rhombohedral YOF(0001)/tetragonal TiAl(001) interface / r2SCAN+rVV10 (remark: this method missed its lab check) / film's out-of-plane static permittivity: 11.3
trigonal SiO2(10-10)/hexagonal MoN(11-20) interface / r2SCAN+rVV10 (remark: this method missed its lab check) / film's out-of-plane static permittivity: 4.60
tetragonal Zr3GeO8(101)/hexagonal Ti(0001) interface / r2SCAN+rVV10 (remark: this method missed its lab check) / film's out-of-plane static permittivity: 26.6
rhombohedral YOF(0001)/cubic Ir(100) interface / r2SCAN+rVV10 (remark: this method missed its lab check) / film's out-of-plane static permittivity: 11.3
t-ZrO2(001)/body-centered cubic Nb(100) interface / r2SCAN+rVV10 (remark: this method missed its lab check) / film's out-of-plane static permittivity: 17.5
monoclinic Y2SiO5(11-1)/face-centered cubic Pd(111) interface / r2SCAN+rVV10 (remark: this method missed its lab check) / film's out-of-plane static permittivity: 11.6
orthorhombic Si2N2O(100)/tetragonal TiAl(101) interface / r2SCAN+rVV10 (remark: this method missed its lab check) / film's out-of-plane static permittivity: 5.45
orthorhombic ScAlN2(010)/orthorhombic NiSi(001) interface / r2SCAN+rVV10 (remark: carriers leaked into the film; this method missed its lab check) / film's out-of-plane static permittivity: 9.84
P21 HfZrO4(10-2) on P4/mmm TiAl(101) / r2SCAN+rVV10 (remark: this method missed its lab check) / film's out-of-plane static permittivity: 20.8
cubic SrF2(110)/face-centered cubic Au(110) interface / r2SCAN+rVV10 (remark: this method missed its lab check) / film's out-of-plane static permittivity: 6.40
cubic SrF2(111)/hexagonal Co(0001) interface / r2SCAN+rVV10 (remark: this method missed its lab check) / film's out-of-plane static permittivity: 6.39
rhombohedral LaAlO3(11-20) (distorted by relaxation)/cubic CoSi2(110) interface / r2SCAN+rVV10 (remark: this method missed its lab check) / film's out-of-plane static permittivity: 25.8